Q: What does AM05 give for Fe2Pd8Pt intermetallic in C2/m?
A: The magnetic moment is 0.8 μB per atom.

Task: estimate the r2SCAN meta-GGA result for ZnAgCr4Te5Se3 in Cm.
Answer: magnetic moment 0.8 μB per atom

Q: What does GAM give for the (11-20) surface of TlMnAsI6 in P312 (14.6 Å film)?
A: The magnetic moment is 0.6 μB per atom.

Task: estimate the r2SCAN meta-GGA result for Li2UBr6 (lithium uranium bromide) in C2/m.
Answer: magnetic moment 0.2 μB per atom

Q: What does SOGGA give for the (100) surface plane of MnGaAl2 intermetallic in I4/mmm (5.6 Å slab)?
A: The magnetic moment is 0.7 μB per atom.

Task: estimate the r²SCAN+rVV10 result for the (001) surface plane of Pt6Ni5P (platinum nickel phosphide) in Immm (17.2 Å slab).
Answer: magnetic moment 0.5 μB per atom

Q: What does DFT (PBEsol) give for an iron monoboride(001) slab in Pnma (5.9 Å slab)?
A: The magnetic moment is 0.9 μB per atom.

Q: What does MS1 give for TiNbAu8 intermetallic in P4/m?
A: The magnetic moment is 0.1 μB per atom.

Task: estimate the DFT-LDA result for the (10-10) surface plane of UPdIn intermetallic in P-62m (12.4 Å slab).
Answer: magnetic moment 0.8 μB per atom

Q: What does r2SCAN meta-GGA give for the (100) surface of Fe2NiAs in I4/mmm (7.0 Å film)?
A: The magnetic moment is 1.5 μB per atom.

Task: estimate the r2SCAN meta-GGA result for the (001) surface plane of MnGaGe (manganese gallium germanide) in I4/mmm (11.5 Å slab).
Answer: magnetic moment 1.2 μB per atom

Task: estimate the HSEsol result for a (010) film of CdNiF4 (about 10 Å thick ({110} on the underlying tetragonal axes), with Br for the outermost F).
Answer: magnetic moment 0.3 μB per atom

Task: estimate the DFT (PBEsol) result for a (010)-cut slab of LaRu2B2 (lanthanum ruthenium boride) (t ≈ 9 Å, outermost La atoms replaced with Ce).
Answer: magnetic moment 0.1 μB per atom

Q: What does WC give for the (110) surface plane of Zr3Mn2Zn intermetallic in P4/mmm (4.5 Å slab)?
A: The magnetic moment is 0.4 μB per atom.

Task: estimate the PBEsol+SOC result for CeAgPb intermetallic in P6_3mc.
Answer: magnetic moment 0.3 μB per atom

Task: estimate the DFT (PBEsol) result for a (010)-cut slab of Hf2Co2Zn intermetallic (slab thickness of about 10 Å, indexed in the ordered cell, Co atoms nearest the surface replaced with Fe).
Answer: magnetic moment 0.2 μB per atom

Task: estimate the HSE06 hybrid DFT result for the (001) surface plane of Co5Ni2 intermetallic in C2/m (5.4 Å slab).
Answer: magnetic moment 1.7 μB per atom

Q: What does DFT-LDA give for the (10-10) surface of Fe2Co3Ga in P-3m1 (3.4 Å film)?
A: The magnetic moment is 1.6 μB per atom.

Q: What does r2SCAN meta-GGA give for the (100) surface plane of Nb6MoCr intermetallic in I4/mmm (6.8 Å slab) (remark: doubtful)?
A: The magnetic moment is 0.1 μB per atom.

Task: estimate the DFT (PBEsol) result for the (100) surface plane of CoPt3 intermetallic in I4/mmm (3.8 Å slab).
Answer: magnetic moment 0.8 μB per atom

Q: What does HSE06 hybrid DFT give for a (001)-cut slab of CmAs (roughly 12 Å in thickness, yttrium in place of the outermost curium)?
A: The magnetic moment is 1.7 μB per atom.

Q: What does HSE06 hybrid DFT give for the (11-20) surface plane of BaOsF6 (barium osmium fluoride) in R-3 (11.2 Å slab)?
A: The magnetic moment is 0.2 μB per atom.

Task: estimate the DFT (PBEsol) result for a plutonium(III) oxysulfide(10-11) slab in P-3m1 (8.8 Å slab).
Answer: magnetic moment 2.0 μB per atom

Q: What does GAM give for the (11-20) surface plane of CoPd3 intermetallic in R-3m (8.1 Å slab)?
A: The magnetic moment is 0.8 μB per atom.

Q: What does r2SCAN meta-GGA give for PtNi2 intermetallic in C2/m?
A: The magnetic moment is 0.7 μB per atom.

Q: What does DFT (PBEsol) give for the (110) surface plane of Cs2Ni3S4 (cesium nickel sulfide) in Fmmm (10.1 Å slab)?
A: The magnetic moment is 0.1 μB per atom.

Task: estimate the DFT (PBEsol) result for a B1 neptunium monoselenide(110) slab (12.1 Å slab).
Answer: magnetic moment 2.2 μB per atom

Task: estimate the DFT (PBEsol) result for Fe2AgS3 (iron silver sulfide) in P2_1/c (remark: doubtful).
Answer: magnetic moment 0.0 μB per atom

Task: estimate the AM05 result for SrCrMn2F8 in Cmmm (remark: not the ground state).
Answer: magnetic moment 1.2 μB per atom

Task: estimate the r²SCAN+D3(BJ)-ATM result for the (010) surface of Rb2TiF5 in Immm (15.8 Å film).
Answer: magnetic moment 0.1 μB per atom

Q: What does HSE06 hybrid DFT give for the (10-10) surface plane of LiTl2TiCl6 (lithium thallium titanium chloride) in P-3m1 (5.9 Å slab)?
A: The magnetic moment is 0.1 μB per atom.

Q: What does DFT-LDA give for the (110) surface plane of FePtCu2 intermetallic in P4mm (9.5 Å slab)?
A: The magnetic moment is 0.8 μB per atom.